Computed values

formula & symmetry & theory & remark & result \\
\hline
BaSrZrS2Te2 & Cmcm & r2SCAN & doubtful: the gap is so narrow that the bands may be inverted & orientationally averaged effective hole mass (harmonic average) 0.329 m_e \\
scandium(III) selenide & No. 164 & LDA & - & orientationally averaged effective hole mass (harmonic average) 0.657 m_e \\
La2Bi2O4TeSe & No. 6 & r2SCAN & - & orientationally averaged effective hole mass (harmonic average) 0.699 m_e; alloy formation enthalpy from the P21/m parent compounds LaBiO2Se and LaBiO2Te 11.26 meV/atom \\
MgZnGeO4 & No. 8 & r2SCAN & doubtful & orientationally averaged effective hole mass (harmonic average) 2.589 m_e \\